Formula, Symmetry, Functional, Result
MnSn3(PO4)4, No. 6, r²SCAN+U, "electrons per atom (filled shells, P 3p) 1.1; band centre from the valence band top (filled shells, P 3p) -7.14 eV; electrons per atom (filled shells, O 2p) 5.0; band centre from the valence band top (filled shells, O 2p) -5.00 eV"
ScSn2, No. 141, r2SCAN, plasma frequency 4.12 eV; rms Fermi velocity 5.50 ×10⁵ m/s; resistivity times mean free path 17.5 ×10⁻¹⁶ Ω m²; lowest plasma frequency 2.80 eV; highest plasma frequency 4.64 eV; resistivity times mean free path along best axis 13.9 ×10⁻¹⁶ Ω m²
Sr4P2Se, Fd-3m, r²SCAN+rVV10, mean Bader charge (Sr) 1.44 e; mean Bader charge (P) -2.09 e; mean Bader charge (Se) -1.57 e
Ti8C2N3, No. 12, r2SCAN, shear modulus 111 GPa; Young's modulus 278 GPa; Poisson ratio 0.26; density 4.84 g/cm³; hydrostatic bulk modulus 191 GPa; universal anisotropy index 0.39
SrCaSi, No. 129, r²SCAN with spin–orbit coupling, valence spin splitting 0.00 meV; valence spin splitting coefficient α 0.00 eV Å; conduction spin splitting 0.00 meV; conduction spin splitting coefficient α 0.00 eV Å
Ba2CuZnO2Se2, No. 156, r2SCAN, states at the Fermi level 0.38 per eV per atom
Li3Sc3SiS8, No. 166, r2SCAN, electron effective mass 0.45 m_e
Bi4SeS5, C2/m, r²SCAN+rVV10, shear modulus 19.6 GPa; Young's modulus 49.0 GPa; Poisson ratio 0.25; density 6.36 g/cm³; hydrostatic bulk modulus 26.4 GPa; universal anisotropy index 2.9
Au8Ga2Sn, No. 12, r2SCAN, mean interband ε2 from 800 to 2500 nm 56
Sr2LuIrO6, P21/c, r2SCAN, states at the Fermi level per eV per atom of its element (Sr 4d) 0.046; states at the Fermi level per eV per atom of its element (Lu 5d) 0.086; states at the Fermi level per eV per atom of its element (Lu 4f) 0.028; states at the Fermi level per eV per atom of its element (Ir 5d) 1.76; states at the Fermi level per eV per atom of its element (O 2p) 0.19
K3Na4Hg4, Immm, r2SCAN, mean Bader charge (K) 0.70 e; mean Bader charge (Na) 0.69 e; mean Bader charge (Hg) -1.21 e
C11H11N3O, No. 2, r²SCAN+rVV10, electron mass (at 12° from [1−11]) 1.3 m_e; electron mass (at 17° from [10−1]) 5.0 m_e; electron mass (at 13° from [011]) 10 m_e
ZnFeSnO4, No. 91, r²SCAN+U, electron mass (in the ab plane) 0.28 m_e; electron mass (along c) 0.29 m_e
LaNiRhAsP, No. 129, r2SCAN, quadrupole coupling size (As) 94.1 MHz; highest NQR line (As) 47.0 MHz; field gradient Vzz (P) -0.72 ×10²¹ V/m²; field gradient's asymmetry (P) 0.00
Sr8AuAs5, No. 82, r²SCAN+rVV10, calculated least direct gap with spin-orbit coupling 1.06 eV
SrPd3Sn, No. 74, r2SCAN, formation energy -0.6 eV/atom
Y5NiAg4, P4/mmm, r2SCAN, states at the Fermi level per eV per atom of its element (Y 4d) 0.77; states at the Fermi level per eV per atom of its element (Ni 3d) 0.54; states at the Fermi level per eV per atom of its element (Ag 4d) 0.060
C5H6N4O, No. 14, r²SCAN+rVV10, electron mass (along b) 3.9 m_e; electron mass (at 9° from a) 4.3 m_e; electron mass (at 9° from the normal to the ab plane) 6.1 m_e
Sc3Co7Ni2, No. 166, r2SCAN, field gradient Vzz (Ni) 0.24 ×10²¹ V/m²; field gradient's asymmetry (Ni) 0.00; quadrupole coupling size (Ni) 0.955 MHz; highest NQR line (Ni) 0.477 MHz
TiGaAl, No. 141, r2SCAN, reflectance (450 nm) 49 %; reflectance (550 nm) 52 %; reflectance (633 nm) 54 %; reflectance (650 nm) 54 %
BiSn4Te2Se, No. 10, r²SCAN+rVV10, formation energy -0.2 eV/atom
La12Co5Ge, No. 71, r2SCAN, mean Bader basin volume (La) 28.2 Å³; mean Bader basin volume (Co) 23.3 Å³; mean Bader basin volume (Ge) 39.4 Å³
Fr2NaGaP2, No. 72, r²SCAN+rVV10, formation energy -0.6 eV/atom
Sr3Pd7Au2, R-3m, r2SCAN, mean Bader charge (Sr) 1.38 e; mean Bader charge (Pd) -0.47 e; mean Bader charge (Au) -0.43 e